Simulation summary

orthorhombic KHg2 in No. 74 was studied in DFT (r2SCAN), where its width of the hyperbolic region equals 0.01 eV and its average interband contribution to Im(ε) in the 800–2500 nm range equals 9.7.
tetragonal Sc5RhAg4 in No. 123 was studied in DFT (r2SCAN), where its width of the hyperbolic region equals 0.00 eV and its average interband contribution to Im(ε) in the 800–2500 nm range equals 14.
Within DFT (r2SCAN), monoclinic Ba3Rh2In4 in No. 12 is found to have a width of the hyperbolic region of 0.00 eV and an average interband contribution to Im(ε) in the 800–2500 nm range of 34.
trigonal LaMgPt2Ga2 in No. 164 was studied in DFT (r2SCAN), where its width of the hyperbolic region equals 0.00 eV and its average interband contribution to Im(ε) in the 800–2500 nm range equals 27.
Within DFT (r2SCAN), Mg3Ag4 in R-3 is found to have a width of the hyperbolic region of 0.00 eV and an average interband contribution to Im(ε) in the 800–2500 nm range of 12.
Within DFT (r2SCAN), CaPt2GaSn in P4/nmm is found to have a width of the hyperbolic region of 0.00 eV and an average interband contribution to Im(ε) in the 800–2500 nm range of 39.
Within DFT (r2SCAN), orthorhombic ordered LaGe0.5Si1.5 in No. 69 is found to have a width of the hyperbolic region of 0.00 eV and an average interband contribution to Im(ε) in the 800–2500 nm range of 40.
Within DFT (r2SCAN), tetragonal Sr2MgRh3Zn4 in No. 115 is found to have a width of the hyperbolic region of 0.00 eV and an average interband contribution to Im(ε) in the 800–2500 nm range of 43.